Within r2SCAN + T-matrix and Boltzmann transport, the Re_C defect in 4H-SiC [P6_3mc] (4H, C(k) site, q = +3, off-center Re, no phonon-carrier scattering, n_def = 1×10²⁰ cm⁻³, orientational average) (remark: this method missed its lab check on dopants that give free carriers; the defect's scattering is probably a little low) is found to have a κ_lat at room temperature with boundary scattering (L = 20 nm) of 20.2 W/m·K, a κ_lat at room temperature with boundary scattering (L = 100 nm) of 35.3 W/m·K and a κ_lat at room temperature with boundary scattering (L = 1000 nm) of 49.4 W/m·K.
The Mo_In defect in bixbyite In2O3 [Ia-3] (C2-symmetric In site, q = +2, 1 unpaired electron(s), no free-carrier scattering, 1×10²⁰ cm⁻³) was studied in PBEsol (partly with r2SCAN force constants) + T-matrix and Boltzmann transport (remark: the same calculation in r2SCAN missed its lab check on dopants that give free carriers; the defect's scattering is probably a little low; leaves out scattering by the defect's spin or reorientation; the force constants are rough; sensitive to a small gap between the defect's levels), where its κ_lat at room temperature with boundary scattering (L = 20 nm) equals 3.24 W/m·K, its κ_lat at room temperature with boundary scattering (L = 100 nm) equals 5.28 W/m·K and its κ_lat at room temperature with boundary scattering (L = 1000 nm) equals 8.90 W/m·K.
Within HSE06 (partly with r2SCAN force constants) + T-matrix and Boltzmann transport, the Au_In defect in GaInZnO4 [R3m] (ordered structure, neutral defects, concentration 1 × 10²⁰ cm⁻³, directionally averaged) (remark: the same calculation in r2SCAN missed its lab check; the real, disordered material conducts heat much less well) is found to have a κ_lat at room temperature with boundary scattering (L = 20 nm) of 5.25 W/m·K, a κ_lat at room temperature with boundary scattering (L = 100 nm) of 9.03 W/m·K and a κ_lat at room temperature with boundary scattering (L = 1000 nm) of 14.9 W/m·K.
Within r2SCAN + T-matrix and Boltzmann transport, Ni on Ga's site in wurtzite GaN [P63mc] (charge -1, 2 unpaired electrons, no free-carrier scattering, 1e20 defects/cm³, averaged over directions) (remark: this method missed its lab check on dopants that give free carriers; the defect's scattering is probably a little low; leaves out scattering by the defect's spin or reorientation) is found to have a κL (300 K, defect IFC perturbation only) of 124 W/m·K.
The Cl_P defect in zincblende GaP [F-43m] (charge state 0, optimized geometry with off-center Cl) was studied in HSE06 (partly with r2SCAN force constants) + T-matrix and Boltzmann transport (remark: the same calculation in r2SCAN missed its lab check; rough, as it's largely extrapolated to long waves; rough, as an atom is too loosely held to be harmonic), where its phonon thermal conductivity at room temperature and a defect density of 1 × 10²¹ cm⁻³ equals 8.57 W/m·K.
The Ni_Al defect in 2H-AlN (defect conc. 1E20/cm3, q = -1, 2 unpaired e⁻, directional avg., excl. free-carrier scattering) was studied in PBEsol (partly with r2SCAN force constants) + T-matrix and Boltzmann transport (remark: the same calculation in r2SCAN missed its lab check on dopants that give free carriers; the defect's scattering is probably a little low; leaves out scattering by the defect's spin or reorientation; from a small supercell, whose images affect the defect strongly; sensitive to a small gap between the defect's levels), where its κL (300 K, defect IFC perturbation only) equals 145 W/m·K.
Within PBEsol (partly with r2SCAN force constants) + T-matrix and Boltzmann transport, La on Ga's site in alpha-Ga2O3 [R-3c] (neutral, La relaxed off the site, 1e20 defects/cm³, averaged over directions) (remark: the same calculation in r2SCAN missed its lab check; the change in the bonds probably reaches beyond the atoms calculated) is found to have a κ_lat at room temperature with boundary scattering (L = 20 nm) of 5.04 W/m·K, a κ_lat at room temperature with boundary scattering (L = 100 nm) of 7.34 W/m·K and a κ_lat at room temperature with boundary scattering (L = 1000 nm) of 10.5 W/m·K.
Within HSE06 (partly with r2SCAN force constants) + T-matrix and Boltzmann transport, the Na_Si defect in zincblende GeSi [F-43m] (ordered cell, neutral defect with 1 unpaired spin) (remark: the same calculation in r2SCAN missed its lab check; leaves out scattering by the defect's spin or reorientation; may not be converged in the phonon mesh; the change in the bonds probably reaches beyond the atoms calculated; rough, as its spin state depends on the k-points; the real, disordered material conducts heat much less well; rough, as an atom is too loosely held to be harmonic) is found to have a κL at room temperature with 1 × 10¹⁷ defects/cm³ of 132 W/m·K, a κL at room temperature with 1 × 10¹⁸ defects/cm³ of 124 W/m·K, a phonon contribution to the thermal conductivity at room temperature with 1 × 10¹⁹ defects per cm³ of 88.0 W/m·K and a phonon thermal conductivity at room temperature and a defect density of 1 × 10²⁰ cm⁻³ of 29.9 W/m·K.
The C_Be defect in wurtzite BeO (q = -2, C relaxed off-site to a vacancy–interstitial-like geometry, no electron–phonon scattering, defect density 1e20 cm⁻³, isotropic average) was studied in HSE06 (partly with r2SCAN force constants) + T-matrix and Boltzmann transport (remark: the same calculation in r2SCAN missed its lab check on dopants that give free carriers; the defect's scattering is probably a little low), where its κ_lat at room temperature with boundary scattering (L = 20 nm) equals 36.9 W/m·K, its κ_lat at room temperature with boundary scattering (L = 100 nm) equals 66.8 W/m·K and its κ_lat at room temperature with boundary scattering (L = 1000 nm) equals 97.4 W/m·K.
Within HSE06 (partly with r2SCAN force constants) + T-matrix and Boltzmann transport, N on O's site in wurtzite ZnO [P63mc] (neutral, 1 unpaired electron, 1e20 defects/cm³, averaged over directions) (remark: the same calculation in r2SCAN missed its lab check; leaves out scattering by the defect's spin or reorientation; the change in the bonds probably reaches beyond the atoms calculated) is found to have a κ_lat at room temperature with boundary scattering (L = 20 nm) of 10.0 W/m·K, a κ_lat at room temperature with boundary scattering (L = 100 nm) of 18.3 W/m·K and a κ_lat at room temperature with boundary scattering (L = 1000 nm) of 27.6 W/m·K.
V_Ga in zincblende GaSb (-3 charge state, excluding phonon scattering by free carriers) was studied in r2SCAN + T-matrix and Boltzmann transport (remark: this method missed its lab check on dopants that give free carriers; the defect's scattering is probably a little low; a lower structure may have been missed; this charge state may not be the stable one), where its κL at room temperature with 1 × 10¹⁷ defects/cm³ equals 36.1 W/m·K, its κL at room temperature with 1 × 10¹⁸ defects/cm³ equals 35.0 W/m·K, its phonon contribution to the thermal conductivity at room temperature with 1 × 10¹⁹ defects per cm³ equals 27.4 W/m·K, its phonon thermal conductivity at room temperature and a defect density of 1 × 10²⁰ cm⁻³ equals 12.5 W/m·K and its phonon thermal conductivity at room temperature and a defect density of 1 × 10²¹ cm⁻³ equals 4.05 W/m·K.
The As_Hf defect in m-HfO2 (defect charge +1, conc. 1E20 cm-3, w/o free-carrier scattering, directional avg.) was studied in HSE06 (partly with r2SCAN force constants) + T-matrix and Boltzmann transport (remark: the same calculation in r2SCAN missed its lab check on dopants that give free carriers; the defect's scattering is probably a little low; the host's anharmonic force constants fit less well than usual), where its κ_lat at room temperature with boundary scattering (L = 20 nm) equals 4.69 W/m·K, its κ_lat at room temperature with boundary scattering (L = 100 nm) equals 7.06 W/m·K and its κ_lat at room temperature with boundary scattering (L = 1000 nm) equals 9.78 W/m·K.
B on In's site in wurtzite InN [P63mc] (charge +1, 1 unpaired electron, B relaxed off the site, no free-carrier scattering, 1e20 defects/cm³) was studied in r2SCAN + T-matrix and Boltzmann transport (remark: this method missed its lab check on dopants that give free carriers; the defect's scattering is probably a little low; leaves out scattering by the defect's spin or reorientation), where its κL (⊥ c, 300 K) equals 42.8 W/m·K and its κL ∥ c at room temperature equals 49.5 W/m·K.
The Cr_In defect in ZB InAs (charge state +1, 2 unpaired electrons, free-carrier scattering neglected, defect concentration 1 × 10²⁰ cm⁻³) was studied in r2SCAN + T-matrix and Boltzmann transport (remark: this method missed its lab check on dopants that give free carriers; the defect's scattering is probably a little low; leaves out scattering by the defect's spin or reorientation; the host's gap nearly or wholly closes in this functional), where its κ_lat at room temperature with boundary scattering (L = 20 nm) equals 2.77 W/m·K, its κ_lat at room temperature with boundary scattering (L = 100 nm) equals 5.58 W/m·K and its κ_lat at room temperature with boundary scattering (L = 1000 nm) equals 10.7 W/m·K.
Within HSE06 (partly with r2SCAN force constants) + T-matrix and Boltzmann transport, the Bi_Mg defect in MgO [Fm-3m] (+3 charge state, excluding phonon scattering by free carriers) (remark: the same calculation in r2SCAN missed its lab check on dopants that give free carriers; the defect's scattering is probably a little low) is found to have a κL at room temperature with 1 × 10¹⁷ defects/cm³ of 54.8 W/m·K, a κL at room temperature with 1 × 10¹⁸ defects/cm³ of 54.3 W/m·K, a phonon contribution to the thermal conductivity at room temperature with 1 × 10¹⁹ defects per cm³ of 50.1 W/m·K, a phonon thermal conductivity at room temperature and a defect density of 1 × 10²⁰ cm⁻³ of 32.6 W/m·K and a phonon thermal conductivity at room temperature and a defect density of 1 × 10²¹ cm⁻³ of 10.9 W/m·K.
Within r2SCAN + T-matrix and Boltzmann transport, interstitial F in zinc-blende GaAs [F-43m] (charge +1, no free-carrier scattering, 1e20 defects/cm³) (remark: this method missed its lab check on dopants that give free carriers; the defect's scattering is probably a little low; rough, as an atom is too loosely held to be harmonic; its structure depends on the supercell's size) is found to have a κL (300 K, massless defect, IFC perturbation only) of 23.3 W/m·K.
Within PBEsol (partly with r2SCAN force constants) + T-matrix and Boltzmann transport, the C_i defect in c-BN (q = -1, S = 1/2, no scattering by free electrons or holes) (remark: the same calculation in r2SCAN missed its lab check on dopants that give free carriers; the defect's scattering is probably a little low; leaves out scattering by the defect's spin or reorientation; from a small supercell, whose images affect the defect strongly) is found to have a κL at room temperature with 1 × 10¹⁷ defects/cm³ of 866 W/m·K, a κL at room temperature with 1 × 10¹⁸ defects/cm³ of 845 W/m·K, a phonon contribution to the thermal conductivity at room temperature with 1 × 10¹⁹ defects per cm³ of 705 W/m·K, a phonon thermal conductivity at room temperature and a defect density of 1 × 10²⁰ cm⁻³ of 379 W/m·K and a phonon thermal conductivity at room temperature and a defect density of 1 × 10²¹ cm⁻³ of 141 W/m·K.
The Si_i defect in corundum (Al2O3) (q = +2, without phonon-carrier scattering, orientational average) was studied in HSE06 (partly with r2SCAN force constants) + T-matrix and Boltzmann transport (remark: the same calculation in r2SCAN missed its lab check on dopants that give free carriers; the defect's scattering is probably a little low), where its κL at room temperature with 1 × 10¹⁷ defects/cm³ equals 37.3 W/m·K, its κL at room temperature with 1 × 10¹⁸ defects/cm³ equals 37.0 W/m·K, its phonon contribution to the thermal conductivity at room temperature with 1 × 10¹⁹ defects per cm³ equals 34.8 W/m·K, its phonon thermal conductivity at room temperature and a defect density of 1 × 10²⁰ cm⁻³ equals 24.4 W/m·K and its phonon thermal conductivity at room temperature and a defect density of 1 × 10²¹ cm⁻³ equals 11.3 W/m·K.
The Na_Ge defect in α-Ge (charge state -3, off-site Na (interstitial–vacancy-like), free-carrier scattering neglected, defect concentration 1×10²⁰ cm⁻³) was studied in PBEsol (partly with r2SCAN force constants) + T-matrix and Boltzmann transport (remark: the same calculation in r2SCAN missed its lab check on dopants that give free carriers; from a small supercell, whose images affect the defect strongly; the host's gap nearly or wholly closes in this functional; rough, as an atom is too loosely held to be harmonic; sensitive to a small gap between the defect's levels), where its κ_lat at room temperature with the defects modeled as pure mass disorder equals 45.3 W/m·K and its κL (300 K, defect IFC perturbation only) equals 19.2 W/m·K.
The S_O defect in rutile SnO2 (uncharged defects at 1E20/cm3, mean over crystal directions) was studied in r2SCAN + T-matrix and Boltzmann transport (remark: this method missed its lab check), where its κ_lat at room temperature with the defects modeled as pure mass disorder equals 46.1 W/m·K and its κL (300 K, defect IFC perturbation only) equals 36.2 W/m·K.
Interstitial Pt in zinc-blende InP [F-43m] (neutral) was studied in PBEsol (partly with r2SCAN force constants) + T-matrix and Boltzmann transport (remark: the same calculation in r2SCAN missed its lab check; from a small supercell, whose images affect the defect strongly; rough, as an atom is too loosely held to be harmonic), where its κL at room temperature with 1 × 10¹⁷ defects/cm³ equals 50.5 W/m·K, its κL at room temperature with 1 × 10¹⁸ defects/cm³ equals 45.7 W/m·K, its phonon contribution to the thermal conductivity at room temperature with 1 × 10¹⁹ defects per cm³ equals 28.7 W/m·K and its phonon thermal conductivity at room temperature and a defect density of 1 × 10²⁰ cm⁻³ equals 10.9 W/m·K.